Simulation summary

[PET-OMat-S (machine-learned potential)] iron gallium sulfide (Fe₄GaS₈) in F4̄3m (remark: not the ground state): shear modulus (Hill average) = 34.98 GPa, Young's modulus (Hill average) = 87.24 GPa, elastic constant C11 = 92.55 GPa, elastic constant C12 = 39.99 GPa, elastic constant C44 = 42.35 GPa, Poisson's ratio (Hill average) = 0.247
[PET-MAD-S 1.6 (machine-learned potential)] cubic perovskite NaMoO₃: shear modulus (Hill average) = 93.51 GPa, Young's modulus (Hill average) = 239.3 GPa, elastic constant C11 = 369.5 GPa, elastic constant C12 = 86.44 GPa, elastic constant C44 = 70.44 GPa, Poisson's ratio (Hill average) = 0.279
[MACE-MPA-0 (machine-learned potential)] MoSn3S8 in R-3m: shear modulus (Hill average) = 21.87 GPa, Young's modulus (Hill average) = 54.01 GPa, elastic constant C11 = 70.62 GPa, elastic constant C12 = 20.42 GPa, elastic constant C13 = 12.71 GPa, elastic constant C33 = 72.63 GPa
[DFT (PBEsol)] Hg₆SeS₂Te₃ in P31m (remark: doubtful): shear modulus (Hill average) = 11.89 GPa, Young's modulus (Hill average) = 32.90 GPa, elastic constant C11 = 61.99 GPa, elastic constant C12 = 42.35 GPa, elastic constant C13 = 33.38 GPa, elastic constant C33 = 81.06 GPa
[MEAM (force field)] MgAl intermetallic in R3̄m: shear modulus (Hill average) = 23.63 GPa, Young's modulus (Hill average) = 61.24 GPa, elastic constant C11 = 76.92 GPa, elastic constant C12 = 32.32 GPa, elastic constant C13 = 35.97 GPa, elastic constant C33 = 89.40 GPa
[RPBE] ordered Cd₀.₂₅Hg₀.₇₅Se₀.₂₅Te₀.₇₅ in Pmm2 (remark: doubtful): shear modulus (Hill average) = 11.37 GPa, Young's modulus (Hill average) = 30.58 GPa, Poisson's ratio (Hill average) = 0.345, longitudinal speed of sound in a polycrystal = 2.709 km/s, transverse speed of sound in a polycrystal = 1.319 km/s, elastic Debye temperature = 132.0 K
[MACE-MPA-0 (machine-learned potential)] ordered In₀.₅Ga₀.₅AlS₃ in Cm: shear modulus (Hill average) = 17.56 GPa, Young's modulus (Hill average) = 43.31 GPa, Poisson's ratio (Hill average) = 0.233, longitudinal speed of sound in a polycrystal = 4.218 km/s, transverse speed of sound in a polycrystal = 2.488 km/s, elastic Debye temperature = 279.9 K
[PET-OMat-S (machine-learned potential)] RbAu₄Al₆ intermetallic in P6̄m2: shear modulus (Hill average) = 33.58 GPa, Young's modulus (Hill average) = 88.47 GPa, elastic constant C11 = 119.9 GPa, elastic constant C12 = 56.24 GPa, elastic constant C13 = 65.07 GPa, elastic constant C33 = 113.8 GPa